## HfO2 (Pca21), interstitial As
hybrid DFT (HSE06) results
remark: a lower state may be missing; this method missed its lab check
most positive thermodynamically stable charge state: 5 e

## monoclinic HfO4Zr (P2_1), W_Hf defect, atomically ordered alloy
hybrid DFT (HSE06) results
most positive thermodynamically stable charge state: 2 e
lower limit of the stable charge states: -4 e

## zinc-blende BP, Mg_B defect
r2SCAN with HSE06 band edges results
remark: a further charge may be stable; this method missed its lab check
most positive thermodynamically stable charge state: 0.00 e
lower limit of the stable charge states: -1 e

## 2H-Se2W, Er_W defect
hybrid DFT (HSE06) results
remark: not checked against measurements
most positive thermodynamically stable charge state: 0.00 e

## cubic InP (F-43m), K_i defect
hybrid DFT (HSE06) results
remark: a lower state may be missing; this method missed its lab check
most positive thermodynamically stable charge state: 1 e
lower limit of the stable charge states: 0.00 e

## monoclinic O2Zr (P2_1/c), K_Zr defect
r2SCAN with HSE06 band edges results
remark: the carriers may be the host's own; a charge may not be stable
most positive thermodynamically stable charge state: 1 e

## alpha-Ga2O3, Mn_Ga defect
hybrid DFT (HSE06) results
remark: a charge may not be stable; the carriers may be the host's own; this method missed its lab check
most positive thermodynamically stable charge state: 2 e

## zircon-type O4SiZr, Sn_Zr defect
r2SCAN with HSE06 band edges results
remark: a further charge may be stable
most positive thermodynamically stable charge state: 0.00 e
lower limit of the stable charge states: -2 e

## 3C-SiC (F-43m), W on C's site
hybrid DFT (HSE06) results
most positive thermodynamically stable charge state: 2 e
lower limit of the stable charge states: 0.00 e